Calculated properties

KAsSeO6 (space group P312), neutral O vacancy, 27-atom cell / DFT (r2SCAN) / average nearest-neighbor outward relaxation at the defect site 0.158 Å / maximum displacement of a host atom from its unrelaxed position 0.538 Å